Simulation summary

Ni2 Pd1 Si4 Ti1 (Pm) by LDA -> volume 13.1 Å³/atom